When P(O) in alpha-quartz silicon dioxide (spin magnetic moments of 0 and 1 μB in charge states +3 and +2, respectively) is calculated with HSE06 (remark: it has rearranged away from the named sites; one charge is never the lowest (negative U); a lower electronic state was found; an unsure charge correction; one vibration describes it poorly; such values missed their lab check), the Huang–Rhys S of the final charge state +3 after a vertical transition at the geometry of charge state +2 is 41, the effective phonon frequency ħΩ for charge state +3 in the +3/+2 configuration coordinate diagram is 43 meV, the Huang–Rhys S of the final charge state +2 after a vertical transition at the geometry of charge state +3 is 110, the effective phonon frequency ħΩ for charge state +2 in the +3/+2 configuration coordinate diagram is 21 meV and the FWHM at 0 K of the luminescence from electron capture by a centre of charge +3 is 0.59 eV. When an O atom (bonded to 2 In, 1 Ga and 1 Zn; 3.76 Å from the defect) at interstitial H (charge -1; as a hydroxyl; nearest metals Zn at 2.3 Å, Ga at 2.3 Å, In at 2.5 Å, Ga at 2.8 Å and In at 2.8 Å) in a-InGaZnO4 (cooling rate 3 K/ps) is calculated with LAK on r2SCAN geometries (remark: such values missed their lab check; a learned potential made the glass; it may ionize in a larger cell; metals trap two of the electrons, and in HSE06 such forms are almost never as stable as charge +1), the ¹⁷O QCC (C_Q) is 1.61 MHz.